DFT results

gas-phase abstraction Al(CH3CH(CH3)O)(CH3)2 + F → Al(CH3CH(CH3)O)(CH2)(CH3) + HF / PBE0-D3(BJ)//ωB97X-D3(BJ) / enthalpy change of the reaction at 298 K: -146.2 kJ/mol
the reaction N2H4* → 2 NH2* on Ir(211) precovered with 1.6 hfac per nm², 1.82 nm² cell, hfac: hexafluoroacetylacetonate / r²SCAN+rVV10//rev-vdW-DF2 (remark: the same calculation in rev-vdW-DF2 missed its lab check on clean surfaces' barriers; the clean surface's cell may differ in width) / change in transition-state energy from the clean surface, with both energies relative to the gas: -0.60 eV
α-quartz SiO2, Tc substituting for Si, charge +1, spin 1, about C2 symmetry, nucleus: Si with 4 O at 1.59 to 1.67 Å, 3.21 Å from the atom with the most spin, mean of 2 alike / PBEsol on HSE06 geometries / N↑ − N↓ in the atom's Voronoi cell: 0.010 electrons
4H-SiC, vacancy-H pair (V_{Si}–H_{i}), on the hexagonal site of Si, net spin 1 μB at charge 0 and 2 μB at charge -1 / r2SCAN meta-GGA (remark: may be a broken-symmetry spin state; the spin is unsure; such values missed their lab check) / photoluminescence linewidth at 0 K for recombination of a conduction-band electron with the defect in charge state 0: 0.33 eV / PL FWHM (0 K, hole capture, initial charge -1): 0.33 eV
antiparallel bilayer of WGe2N4 in AbBcBbA CbBaBbC stacking, sites lettered from the bottom, anions in capitals / r²SCAN+rVV10 (remark: not checked against measurements) / VBM relative to the vacuum level above (at 0.06 of the way from Γ to K): -5.280 eV / layer 1 character of the valence-band maximum (bottom layer = 1): 50 % / layer 2 character of the valence-band maximum (bottom layer = 1): 50 % / conduction band minimum at K relative to the top vacuum level: -3.948 eV / layer-projected weight of the conduction band minimum (CBM) on layer 1 from the bottom: 50 % / layer-projected weight of the conduction band minimum (CBM) on layer 2 from the bottom: 50 %
amorphous ternary oxide containing indium and gallium in a mole ratio of 1 to 5, Ga atom (neighbours O at 1.83, 1.84 and 1.87 Å; H at 1.62 Å; nearest metal Ga at 3.08 Å; 1.62 Å from the defect) at interstitial H (charge -1; as H on metal; nearest metals Ga at 1.6 Å, In at 2.0 Å, In at 3.3 Å, Ga at 3.4 Å and Ga at 3.5 Å) / HSE06 ΔSCF on r²SCAN geometries (remark: not checked against measurements; a learned potential made the glass; usually not the lowest form at this charge; without the cell's charged background, about 0.2 eV higher per unit of positive charge) / gallium 2p core-level binding energy minus its mean value in the film without defects: -0.21 eV
W(CO)4* dissociation into W(CO)3* and CO* on W(110) / RPBE//rev-vdW-DF2 (remark: a ligand is bound by another atom than usual) / forward activation barrier from the adsorbed reactant: 0.59 eV
the gas-phase reaction Co(Me-amd)2 → Co(CH3NC(CH3)N)(Me-amd) + CH3, Me-amd: N,N'-dimethylacetamidinate / a collision-limit estimate on ωB97M-V//PBE0-D3(BJ) with Lindemann falloff (remark: not checked against measurements; a ground state's spin is unsure) / log10 of the upper-bound first-order rate constant (s⁻¹) at 300 °C under 100 Pa of N2: -12.0
pristine (100) facet of Cu, ordered monolayer of the alcohol C8H18O (R-OH → RO* + ½ H2, R = octyl), 4.51 molecules per nm², 2 per cell / optB88-vdW on rev-vdW-DF2 geometries (remark: not checked against measurements; noisy by about 0.05 eV) / work function of the unfunctionalized surface: 4.83 eV
monoclinic HfO2(-111) hydroxylated to 2.3 terminal OH/nm² and 2.3 bridging OH/nm², reaction O-H* + InCp → O-In* + CpH (first ligand exchange), 1.31 nm² cell / transition-state theory on RPBE//r²SCAN+rVV10 (remark: r2SCAN+rVV10 missed its lab check on barriers; other bonds change too) / log10 of the reaction rate per free site (s⁻¹) from the gas phase at 1 Torr and 100 °C: -12.5 / log10 of the reaction rate per free site (s⁻¹) from the gas phase at 1 Torr and 200 °C: -9.4 / log10 of the reaction rate per free site (s⁻¹) from the gas phase at 1 Torr and 300 °C: -7.4 / log10 of the reaction rate per free site (s⁻¹) from the gas phase at 1 Torr and 400 °C: -6.0
interstitial Be atom in organosilicate glass (SiCOH) with 25% CH2 bridges, charge 0, mean over cells / r2SCAN meta-GGA (remark: not checked against measurements; the glass is a bond-switching model; charge or spin leaves the guest in some cells; a lower path may be missing) / energy barrier to migrate 10 Å from the most stable site: 2.94 eV
tin impurity in the Σ = 5 (001) twist grain boundary of bcc molybdenum, substituting for Mo, 1.01 solute atoms per nm² / PBEsol + Landauer transport (remark: the same calculation in r2SCAN missed its lab check on pure metals' clean boundaries; may not be converged) / excess specific resistance relative to the clean boundary: 0.010 fΩ m² / resistance-area product: 1.08 fΩ m² / ⟨R⟩, average electron reflection probability: 57.9 % / ballistic Landauer conductance per unit area: 0.5363 ×10¹⁵ S/m²
antipolar Pbca-HfO2 with 12.5% of the host cations replaced by scandium and 6.25% by molybdenum, stress-free, one quasi-random Hf26Sc4Mo2O64 cell / HSE06 on r²SCAN+rVV10 geometries (remark: not checked against measurements) / total energy relative to the ferroelectric orthorhombic phase (Pca21): 0.9 meV per formula unit
amorphous Ga-Zn oxide (Ga:Zn = 2:1), O atom (bonded to 2 Ga and 1 Zn; 3.07 Å from the defect) at interstitial H (charge +1; as a hydroxyl; nearest metals Ga at 2.5 Å, Ga at 2.6 Å, Ga at 2.7 Å, Zn at 2.9 Å and Ga at 2.9 Å) / r2SCAN meta-GGA (remark: not checked against measurements; a learned potential made the glass; includes a lasting rearrangement of the glass; without the cell's charged background, about 0.2 eV higher per unit of positive charge; with the core hole its sign may differ) / O 1s binding energy shift in the initial-state approximation, relative to the O mean in the pristine film: -0.24 eV / initial-state ΔBE(O 1s) vs. the same atom without the defect: -0.17 eV
a Si dangling bond (backed by three O) near the interface of SiO2 on Si0.75Ge0.25(110) strained to Si, 4.3 Å into the amorphous SiO2 from interface 2, total charge 0, reaction: Si-F + H2O → Si-OH + HF / r2SCAN meta-GGA (remark: one path at one site in one model; not checked against measurements) / E(initial) w.r.t. isolated passivated site (q = 0) + gas-phase H2O: 0.15 eV / transition-state energy ETS referenced to the isolated neutral passivated dangling bond and H2O(g): 1.44 eV / relative energy of the final state (zero = neutral passivated site alone + H2O gas): 0.69 eV
parallel bilayer CdCl2 with AbC BcA stacking, sites lettered from the bottom, anions in capitals / HSE06-D3(BJ) on r²SCAN+rVV10 geometries (remark: not checked against measurements; sensitive to the layer spacing, which this method didn't relax) / energy difference ΔE from the AbC AbC configuration: 0.25 meV per unit cell
amorphous ternary oxide containing indium and zinc in a mole ratio of 2 to 1, In atom (bonded to 6 O; 3.62 Å from the defect) at interstitial H (charge -1; as H on metal; nearest metals In at 1.7 Å, Zn at 1.8 Å, In at 2.1 Å, In at 3.3 Å and In at 3.4 Å) / HSE06 on r²SCAN geometries (remark: such values missed their lab check, which had only other elements; a learned potential made the glass; usually not the lowest form at this charge; the sign means little, as η is near 1) / ¹¹⁵In quadrupolar coupling constant C_Q: 237 MHz
monoclinic Ga2O3, Pb substituting for Ga, octahedral Ga site, charge +1, no free-carrier scattering, averaged over directions / HSE06 (partly with r²SCAN force constants) + T-matrix and Boltzmann transport (remark: the same calculation in r2SCAN missed its lab check on dopants that give free carriers; the defect's scattering is probably a little low) / lattice thermal conductivity at 300 K for a defect concentration of 1 × 10¹⁷ cm⁻³: 16.2 W/(m K) / phonon thermal conductivity at 300 K and a defect density of 1 × 10¹⁸ cm⁻³: 16.2 W/(m K) / kL (300 K, defect conc. 1e19 cm⁻³): 15.6 W/(m K) / lattice thermal conductivity at 300 K for a defect concentration of 1 × 10²⁰ cm⁻³: 12.7 W/(m K) / κ_lat(300 K) at a defect concentration of 1×10²¹ cm⁻³: 7.14 W/(m K)
Ge, Ga-vacancy pair (Ga_{Ge}–V_{Ge}), at the measured lattice, charge -2, spin 1/2, about Cs symmetry, nucleus: Ge with 3 Ge at 2.49 to 2.52 Å, with the most spin, mean of 2 alike / HSE06 hybrid DFT (remark: probably depends on the cell's size; sensitive to the k-mesh; the isotropic part lacks core polarization) / isotropic hyperfine coupling A_iso of the ⁷³Ge nucleus: -163 MHz / ⁷³Ge axial hyperfine parameter b (defined by A∥ = a + 2b): -7.22 MHz
clean InP(110), reaction GaCl3(g) → GaCl2* + Cl* (dissociative adsorption; GaCl2 goes to the P atom and Cl to the In atom) at two bonded surface atoms (bare In and bare P), 1.47 nm² cell / HSE06-D3(BJ)//r²SCAN+rVV10 (remark: r2SCAN+rVV10 missed its lab check on barriers) / surface reaction barrier from the adsorbed reactant, E_act: 0.84 eV / apparent barrier referenced to separated reactants: -1.87 eV / Ea,rev: 0.26 eV
regular Ge-Ge bond with added NH near the interface of nitrided GeO2 on Ge(001), 1.1 Å into the Ge from interface 2 / HSE06 hybrid DFT (remark: one site in one model; a lower structure may be missing; the defect moves or rebonds away from this site; not checked against measurements) / passivation energy relative to molecular N2 and H2, EF at Ge mid-gap, negative when exothermic: 0.00 eV / reaction energy for defect + NH3 → passivated defect + H2 (negative if exothermic), Fermi level at midgap of Ge: 1.11 eV
cubic C in Fd-3m, Be-Mg pair (Be_{C}–Mg_{C}), charge +1, spin 1/2, about Cs symmetry, nucleus: C with 4 C at 1.48 to 1.55 Å, 1.48 Å from the atom with the most spin, mean of 2 alike / r²SCAN on HSE06 geometries / N↑ − N↓ in the atom's Voronoi cell: -0.002 electrons
amorphous SnO2 network, reaction Sn-O + HCl → Sn-Cl + H-O of one molecule with one Sn-O bond, at one 2.05 Å bond picked for a low transition state, with the attacked Sn bonded to 5 O, and the leaving O to 3 Sn at angles of 106° and 126° to the bond / r²SCAN+rVV10 (remark: a learned potential made the glass; the molecule falls apart with no barrier; the attacked bond doesn't fully break) / calculated product-state energy gap of the cell at the Gamma point: 1.33 eV
monoclinic ZrO2 in P21/c, Ge on Zr's site next to a vacancy of O, charge +1, spin 1/2, on the O site with 3 Zr at a mean 2.09 Å, about C1 symmetry, nucleus: O with 1 Ge at 2.09 Å and 3 Zr at 2.15 to 2.29 Å, 2.09 Å from the atom with the most spin / HSE06 hybrid DFT (remark: this charge is never the stable one) / p contribution to the site's PAW-sphere spin magnetisation: 0.079 electrons